Simulation summary

[HSE06] tricopper arsenide (Cu3As) [Pm-3m]: calculated energy gap = 1.7 eV
[optB88-vdW] HfMgTe2 [P63/mmc]: calculated energy gap = 0.0 eV